[DD-RSH-CAM] Cd7ZnS8 [P3m1], on the lattice of Cd7ZnSe8: calculated band gap = 2.33 eV
[r2SCAN+SOC] LaYRu2Ge2Si4 [Amm2]: formation energy = -0.69 eV/atom
[DFT (PBEsol)] CsHgBiF6 [P312]: formation energy = -2.17 eV/atom
[DFT (PBEsol)] LaSeO3F [P-1]: static dielectric constant = 9.2